Crystal & Space group & System & Functional & Result \\
\hline
Zr2Hf5N2 & C2/m, No. 12 & C substituting for N (CN), on 1 of 8 sublattice sites & r2SCAN+D3(BJ) & density of states within about 0.4 eV of the Fermi energy 0.808 states/eV per atom \\
In7As3Sb4 & C2/m & Sn substituting for In (next to 1 As and 5 Sb), 1 in 21 & mBEEF & density of states within about 0.4 eV of the Fermi energy 0.504 states/eV per atom \\
V5B2Ge & Fmmm & - & r²SCAN & density of states within about 0.4 eV of the Fermi energy 0.434 states/eV per atom \\
La2Ag4ZnAl3 & C222 & neutral Al vacancy (5-fold site), 30-atom cell & HSE06 & density of states within about 0.4 eV of the Fermi energy 0.569 states/eV per atom \\
Ti4N3 & I4/mmm & - & optB86b-vdW & density of states within about 0.4 eV of the Fermi energy 0.554 states/eV per atom \\
Ti5Te4 & I4/m & Mn substituting for Ti (12-fold site), 6.67% Mn & N12 & density of states within about 0.4 eV of the Fermi energy 0.805 states/eV per atom; spin polarization near the Fermi level 4.60 %; net magnetic moment of the simulation cell (spin only) 1.551 Bohr magnetons; maximum atom-resolved spin moment 2.097 Bohr magnetons \\
MnFeSi2 & P4/mmm & - & LDA & density of states within about 0.4 eV of the Fermi energy 0.722 states/eV per atom \\
ordered Zr0.25Ti0.75Te2 & R-3m, No. 166 & - & mTASK & density of states within about 0.4 eV of the Fermi energy 0.288 states/eV per atom \\